First-principles data

GeSi3 in R3m, (11-20) surface, 11.6 Å film, hydrogen-capped; HSE06@PBE; computed E<sub>g</sub>: 1.55 eV